Crystal	Case	Functional	Remark	Result
dehydrated amorphous SiO₂ surface exposing strained silicon atoms and bearing 1.4 free OH groups per square nanometer	C atom (bonded to 2 H, C and S) of intact adsorbed BuSH, areal coverage of 0.69 per square nanometer	HSE06 ΔSCF on r2SCAN+rVV10 geometries	not checked against measurements; one small patch, and a learned potential made the glass; the surface is metastable, as it has a lower form	core-level C 1s binding-energy shift (relative to C bonded to 2 H, C and S in gaseous BuSH) 0.92 eV
reaction Ti(CH3)Cl3(g) + 9/2 [Al(CH3)2Cl]2(g) → Al3Ti(s) + 6 Al(CH3)Cl2(g) + 13 CH3(g)	-	ωB97M(2) with measured sublimation enthalpies and rev-vdW-DF2's formation energy of the solid	the same calculation in ωB97M-V missed its lab check	reaction enthalpy ΔH at T = 298 K 27.59 eV
polar orthorhombic (Pca21) HfO2 with Sc on 6.25% of the cation sites and Nb on 6.25% of the cation sites	stress-free, one quasi-random Hf28Sc2Nb2O64 cell, single domain, axis 1 the long one and 3 along the polarization as counted from fluorite	r2SCAN+rVV10	-	clamped-ion e33 0.63 C/m2; internal-relaxation part of the piezoelectric stress coefficient e33 -2.02 C/m2; clamped-ion C33 452 GPa
gas-phase reaction HfEt4 + NH3 → HfEt3(NH2) + C2H6	-	PBE0-D3(BJ)	not checked against measurements	ΔH(298 K) of reaction -121.9 kJ mol⁻¹; ΔrS(298 K, 1 bar) 8 J/(mol K)
the aqueous cleavage of the Si-Si bond of SiH2(OH)-SiH2OH (a cluster model of silicon) by HF2⁻	3 further explicit waters, etchant at 1 mol/L, associative path	r2SCAN-D4/SMD//B3LYP-D4	this method missed its lab check	free energy of activation ΔG_act (25 °C, max. rise from reactants or any prior minimum) 62.7 kJ mol⁻¹; lg(k/s⁻¹) per bond from Eyring theory at 25 °C and c(etchant) = 1 mol/L 1.8
low-density non-crystalline InGaZnO₄ (mass density 5.53 g/cm³)	Zn atom (neighbours O at 1.92, 1.99 and 2.06 Å; H at 1.66 Å; nearest metal Zn at 3.21 Å; 1.66 Å from the defect) at an O vacancy holding one H (charge -1; as H on metal; the missing O was bonded to 1 In, 1 Ga and 2 Zn; nearest metals Zn at 1.9 Å, Ga at 1.9 Å, In at 2.3 Å, Zn at 2.4 Å and Ga at 3.5 Å)	LAK ΔSCF on r2SCAN geometries	not checked against measurements; a learned potential made the glass; it may ionize in a larger cell; metals trap two of the electrons, and in HSE06 such forms are almost never as stable as charge +1; without the cell's charged background, about 0.2 eV higher per unit of positive charge	Zn 2p chemical shift in binding energy, referenced to the average of all Zn sites in the defect-free film -0.12 eV
bare cubic TaN(100), distorted	methoxo(methyl)bis(methylcyclopentadienyl)hafnium adsorbed, 1.54 nm² cell	RPBE//r2SCAN+rVV10	not checked against measurements; a structure isn't fully relaxed; its electronic state is in doubt; the ideal slab's distortion is peculiar to this cell	adsorption energy for molecular (undissociated) adsorption, negative if favorable 0.93 eV
2H-aluminium nitride	Arᵢ	r²SCAN	-	Bader charge of the Ar atom in charge state +2 -0.19 e; Bader charge of the Ar atom in charge state +1 -0.13 e; Bader charge of the Ar atom in charge state 0 -0.20 e
corundum (aluminum(III) oxide)	v_Al, net magnetization 2 μB (q = +1), 3 μB (q = 0), metastable geometry for q = +1	r²SCAN	may be a broken-symmetry spin state; the spin is unsure	generalised configuration coordinate offset ΔQ between the +1 and 0 charge states 1.15 amu^½ Å; peak atomic displacement for the +1/0 charge-state pair 0.11 angstrom
gaseous SiCl(OH)3	-	ωB97X-D3(BJ)	-	net dipole moment 0.68 D
3-atom Cu cluster on hydroxylated monoclinic HfO2(-111), with 2.3 terminal OH and 2.3 bridging OH per nm²	without surface reaction	r2SCAN+rVV10	this method missed its lab check	energy of the heaped or upright form less the flat-lying form 0.47 eV
reaction W(CO)₅(NH₃)(g) + e⁻ → W(CO)₄(NH₃)⁺(g) + CO(g) + 2e⁻	-	r2SCAN-D4//ωB97X-D3(BJ)	not checked against measurements	reaction threshold energy from thermochemistry at 0 K 9.51 eV
atomic oxygen adsorbed on molybdenum (110) with C₆H₆ preadsorbed at 1.7 per nm²	lateral cell area: 1.75 nm²	optB88-vdW//rev-vdW-DF2	the same calculation in rev-vdW-DF2 missed its lab check on clean surfaces	ΔE_form (ref. H₂O(g) and H₂(g)) -1.95 eV
brookite TiO2 with 4 Si for Ti in 8 formula units	one quasi-random cell, stress-free	LDA	the same calculation in r2SCAN+rVV10 missed its lab check; these methods wrongly put other TiO2 phases below rutile; the brookite cell's phonons weren't tested	energy relative to rutile 2.7 meV per formula unit
gaseous Fe(C4H6)(CO)⁻	quartet, anion of: (butadiene)(carbonyl)iron	ωB97X-D3(BJ)	-	smallest iron–carbon internuclear separation (central atom to ligand) 1.792 angstrom; longest Fe–C distance from the central atom to a ligand 2.190 angstrom; C-Fe-C4H6 angle 125 degrees
clean W(110)	MoCl5 adsorbed on a full inhibitor layer of trimethoxy(propyl)silane (bound by Si(nPr)(OMe)3 → SiC5H13O2* + CH2O* + ½ H2; 2.0 per nm²), 1.48 nm² supercell, gas pressure 10 Pa	transition-state theory on rev-vdW-DF2//r2SCAN+rVV10	not checked against measurements; the reference layer relaxed to a lower form; with estimated vibrations	log10 of the fractional coverage of physisorbed or chemisorbed intact molecules in equilibrium with the gas at 400 °C, not counting reactions 0.0